HSE06 hybrid DFT run on Mn2Fe3Pt2Ni (space group Pmm2), at 9 GPa (remark: not the ground state; doubtful: it relaxed to a cell whose proportions differ from the given one's by over 8%) finished: volume = 13.4 Å³ per atom
HSE06 hybrid DFT run on Ca2Sr2Sb2Se (space group I4/mmm, tetragonal) finished: density = 3.929 g/cm³, mean distance to the nearest neighbour = 2.964 Å, lattice constant a = 5.324 Å, lattice constant c = 17.23 Å, mean distance from the Se site to its 4 nearest neighbours = 2.662 Å
MACE-MPA-0 (machine-learned potential) run on HfFeIr2Co2Al2 (space group P-4m2) finished: elastic constant C44 = 114.8 GPa, Poisson's ratio (Hill average) = 0.345, longitudinal speed of sound in a polycrystal = 5.080 km/s, transverse speed of sound in a polycrystal = 2.469 km/s, elastic Debye temperature = 343.8 K
HSE06 hybrid DFT run on TiYNO2 (space group I212121, orthorhombic) finished: calculated band gap = 2.51 eV